When Al6P3AsSb2 (P3m1) (-0.5% uniaxial strain along [0001]) is calculated with r2SCAN meta-GGA (remark: without LO-TO splitting), the highest zone-center phonon frequency is 455 cm-1.

When δ-AuSn (P63/mmc) (+2% uniaxial strain along [1-100]) is calculated with r2SCAN+D3(BJ), the density of states within about 0.2 eV of the Fermi level is 0.322 states/eV per atom and the mean Fermi velocity is 11.85 10⁵ m/s.

When KZn2BO3Cl2 (R32) (+1.5% biaxial strain in the (0001) plane) is calculated with SevenNet-l3i5 (machine-learned potential), the volume is 21.8 Å³/atom.

We ran HSE06 hybrid DFT on the copper manganese zirconium selenide Cu2MnZrSe4 (Fmm2) and found that its volume is 24.2 Å³/atom.